DFT results

Within r2SCAN, Al3CuEr2 [#166] is found to have a −ΔE for reaction with Mg(s) of 0.00 eV per Mg atom and a first-step magnesium uptake by weight of starting material of 0.0 %. Within r2SCAN, eta-Hf3N2 [R-3m] is found to have a −ΔE for reaction with Mg(s) of 0.00 eV per Mg atom and a first-step magnesium uptake by weight of starting material of 0.0 %. Within r2SCAN, PbLa8Ge5 [#82] is found to have a −ΔE for reaction with Mg(s) of 0.07 eV per Mg atom and a first-step magnesium uptake by weight of starting material of 18.1 %. CuZr6O [#2] was studied in r2SCAN (remark: the crystal is unstable), where its −ΔE for reaction with Mg(s) equals 0.40 eV per Mg atom. Within r2SCAN, CuThAs2 [#129] (remark: the crystal is unstable) is found to have a −ΔE for reaction with Mg(s) of 1.50 eV per Mg atom. Ga3Ba2Ge [#69] was studied in r2SCAN, where its −ΔE for reaction with Mg(s) equals 0.24 eV per Mg atom and its first-step magnesium uptake by weight of starting material equals 4.4 %. BaNpO3 [Pm-3m] was studied in r2SCAN (remark: the crystal is unstable), where its −ΔE for reaction with Mg(s) equals 0.30 eV per Mg atom. UZnAs2 [P4/nmm] was studied in r2SCAN (remark: the crystal is unstable), where its −ΔE for reaction with Mg(s) equals 2.45 eV per Mg atom. low-temperature Al11Mn4 was studied in r2SCAN, where its −ΔE for reaction with Mg(s) equals 0.03 eV per Mg atom and its first-step magnesium uptake by weight of starting material equals 30.6 %. AuCu3-type Ga3Sc was studied in r2SCAN, where its −ΔE for reaction with Mg(s) equals 0.17 eV per Mg atom and its first-step magnesium uptake by weight of starting material equals 9.6 %.